Computed values

Ag1 Cu6 In1 (space group P-6m2), neutral oxygen at an interstitial site (O_{i}), 24-atom cell by r²SCAN → electronic DOS in a window of about ±0.4 eV centered on the Fermi energy 0.261 states/eV per atom
Al5 Ba3 (space group P63/mmc) by r²SCAN → electronic DOS in a window of about ±0.4 eV centered on the Fermi energy 0.427 states/eV per atom
Cu1 Sc6 Te2 (space group P-62m) by PBEsol → electronic DOS in a window of about ±0.4 eV centered on the Fermi energy 1.121 states/eV per atom
F1 H4 Mn1 O5 P1 (space group P-1), neutral hydrogen vacancy (VH) (site 3 of 4), 24-atom cell by TASK → total magnetic moment per cell 9 Bohr magnetons, maximum spin magnetic moment on a single atom 4.663 Bohr magnetons
Cd1 Cr1 F6 (space group R-3) by LDA+U → maximum spin magnetic moment on a single atom 1.910 Bohr magnetons
S3 Se2 Y6 (space group P-1), neutral yttrium vacancy (VY) (next to 3 S and 3 Se), 33-atom cell by HSE06 → electronic DOS in a window of about ±0.4 eV centered on the Fermi energy 0.498 states/eV per atom
Ag2 Ba1 S1 Si1 Te3 (space group Cm), antimony substitutional on silicon (SbSi), 1 in 4 by r²SCAN → unit-cell parameter a 9.158 Å, cell parameter along the b axis 10.54 Å, unit cell dimension c 6.863 Å, mean nearest-neighbor distance d_NN of the dopant site 2.525 Å, relative change in volume per atom 1.570 %
Ge3 Mo4 Si1 Zr4 (space group Pm) by MACE-MPA-0 (machine-learned potential) → compression modulus 176 GPa
LaY3Ag4O4 (space group I4mm) by PBEsol → electronic DOS in a window of about ±0.4 eV centered on the Fermi energy 0.224 states/eV per atom, enthalpy of mixing ΔH_mix from the P4/nmm end members LaAgO and YAgO 4.532 meV per atom
Cd1 N2 Si1 (space group Pna21), carbon substitutional on nitrogen (CN) (site 2 of 2), 1 in 16 by r²SCAN → unit-cell parameter a 5.433 Å, cell parameter along the b axis 6.728 Å, unit cell dimension c 5.237 Å, average distance from the impurity site to the 2 nearest atoms 1.840 Å, relative change in volume per atom 0.961 %
RhSn (space group P63/mmc) by PBEsol → formation energy -0.48 eV atom⁻¹
Au4 Ru1 Sc5 (space group P4/mmm) by HSE06 (remark: doubtful: it includes the strain energy of another functional's geometry) → formation energy -0.85 eV atom⁻¹